Computed values

Within HSE, the In-Pt pair (In_Si–Pt_Si) in Si (charge 0, spin 1/2, about Cs symmetry, nucleus: Si with 3 Si at 2.32 to 2.34 Å and 1 In at 2.54 Å, 6.22 Å from the atom with the most spin) (remark: the isotropic part lacks core polarization) is found to have a weakest principal silicon-29 hyperfine coupling of -14.4 MHz, a ²⁹Si hyperfine parameter A_2 (principal values ordered by magnitude) of -14.4 MHz and a ²⁹Si A-tensor eigenvalue of greatest magnitude of -35.0 MHz.
Within HSE, Pt on Si's site in 3C-SiC (F-43m) (3C polytype, charge -1, spin 3/2, about Td symmetry, nucleus: Si with 4 C at 1.87 to 1.89 Å, 6.17 Å from the atom with the most spin, mean of 12 alike) (remark: the isotropic part lacks core polarization) is found to have a weakest principal silicon-29 hyperfine coupling of -0.31 MHz, a ²⁹Si hyperfine parameter A_2 (principal values ordered by magnitude) of -0.35 MHz and a ²⁹Si A-tensor eigenvalue of greatest magnitude of -1.08 MHz.